With HSE03, we obtain for CoAu₂In in Pmmm, No. 47 a calculated Eg of 0.00 eV. Calculations on Ni3InSn2 in P6/mmm with PBEsol+DMFT yield a calculated Eg of 0.00 eV. Calculations on TaPt in Pm3̄m, No. 221 with mBEEF yield a calculated Eg of 0.00 eV. Experiment gives TaPt (phase not stated) a band gap of 0 eV (a metal, no gap). With MS2, we obtain for HfSn₂S₅Se in Cm, No. 8 (at a pressure of 0.5 GPa) a calculated Eg of 0.88 eV. With LAK, we obtain for Ti₃Ru₄Ni₂Al₃ in P3̄m1, No. 164 (67% unlike-species pairs, P3̄m1 ordering) a calculated Eg of 0.00 eV. Calculations on CdBe4S2Se3 in Imm2 with HSE06 hybrid DFT yield a calculated Eg of 3.15 eV. With HSE06 hybrid DFT, we obtain for V2WSi6 in C222 (-1% uniaxial strain along [001]) a calculated Eg of 0.00 eV. Calculations on F in C2/m with DD-PBE0 yield a calculated Eg of 11.79 eV. Calculations on C₅H₅Br₃GaN in P2₁/c, No. 14 with HSE06+D3(BJ) yield a calculated Eg of 4.91 eV. With r2SCANh, we obtain for PbMg₇S₆Se₂ in P3m1, No. 156 a calculated Eg of 2.29 eV. Calculations on hcp In with optPBE-vdW yield a calculated Eg of 0.00 eV. Measurements on In (I4/mmm) find a band gap of 0 eV (a metal, no gap). Calculations on Ni7Ge in Fm-3m with HSE06 hybrid DFT yield a calculated Eg of 0.00 eV. With AM05, we obtain for FeTe in Cmcm, No. 63 (fixed VTe cell) a calculated Eg of 0.00 eV. With r2SCAN meta-GGA, we obtain for Ni3In4Sn in P4mm (+1.5% uniaxial strain along [110]) a calculated Eg of 0.00 eV. With DFT (PBEsol), we obtain for ordered CaNiSi₀.₇₅Ge₀.₂₅ in R3, No. 146 (+1.5% biaxial strain parallel to (0001)) a calculated Eg of 0.00 eV. With WC, we obtain for MgCrF₅ in C2/c, No. 15 (+−+− spin arrangement) a calculated Eg of 1.75 eV.